Computed values

K2PbI4 (C2/m) | DFT (PBEsol) | highest Γ-point phonon frequency of the simulation cell: 115.1 cm-1
Cs5HBr4 (I4/m) | r2SCAN meta-GGA | highest Γ-point phonon frequency of the simulation cell: 417.6 cm-1
KRb2Cu3AsP (R3m) | HSE06 hybrid DFT | highest Γ-point phonon frequency of the simulation cell: 346.2 cm-1 | mixing enthalpy with respect to R-3m KRb2Cu3P2 and R-3m KRb2Cu3As2: 0.119 meV per atom
ScMnNiRh (Pmmm) | SevenNet-0 (machine-learned potential) | highest Γ-point phonon frequency of the simulation cell: 232.0 cm-1 | mixing enthalpy with respect to P4/mmm ScMnRh2 and P4/mmm ScMnNi2: -3.449 meV per atom
ordered Cs1.5Rb0.5N3I (P4) | r2SCAN meta-GGA | highest Γ-point phonon frequency of the simulation cell: 2096 cm-1 | mixing enthalpy with respect to P4/mbm Rb2N3I and P4/mbm Cs2N3I: 3.003 meV per atom
Mg3N2 (R-3c) | r2SCAN meta-GGA | highest Γ-point phonon frequency of the simulation cell: 565.2 cm-1
K2CaCdBi2 (P-4m2) | r2SCAN meta-GGA | highest Γ-point phonon frequency of the simulation cell: 193.8 cm-1
LiFeF4 (Cmmm), ε_[100] = +0.8%, uniaxial | DFT (PBEsol) | highest Γ-point phonon frequency of the simulation cell: 523.3 cm-1 | maximum atom-resolved spin moment: 3.919 μ_B | strain-induced change in total energy: 0.328 meV per atom | axial stress under uniaxial loading (tensile positive): 1.191 GPa
ordered Sn0.25Ge0.75 (Imm2) | r2SCAN meta-GGA | highest Γ-point phonon frequency of the simulation cell: 266.1 cm-1
TaV3Ga4 (Cm) | DFT (PBEsol) (remark: doubtful: the cells may differ in a second way, such as a distortion that only some of them made, so their differences needn't come from the stated change) | highest Γ-point phonon frequency of the simulation cell: 295.2 cm-1
Cd2HgSeS2 (Imm2) | HSE06 hybrid DFT | highest Γ-point phonon frequency of the simulation cell: 278.3 cm-1
ordered Zr0.5Ti0.5S2 (P-1) | GFN1-xTB (tight binding) | highest Γ-point phonon frequency of the simulation cell: 376.3 cm-1 | mixing enthalpy with respect to P21/c TiS2 and P21/c ZrS2: -65.01 meV per atom
Al2S3 (Cc) | r2SCAN meta-GGA | highest Γ-point phonon frequency of the simulation cell: 507.7 cm-1
VH4O2Br2 (C2/m) | DFT (PBEsol) (remark: not the ground state) | highest Γ-point phonon frequency of the simulation cell: 3404 cm-1 | maximum atom-resolved spin moment: 2.304 μ_B
Fr2BaPbF6 (R3) | B3LYP+SOC | highest Γ-point phonon frequency of the simulation cell: 379.7 cm-1 | mixing enthalpy with respect to R3c FrPbF3 and R3c FrBaF3: 4.183 meV per atom
corundum-type V2O3 (R-3c) | DFT (PBEsol) (remark: doubtful: the result may have an error that comes from the set-up or the analysis) | highest Γ-point phonon frequency of the simulation cell: 633.3 cm-1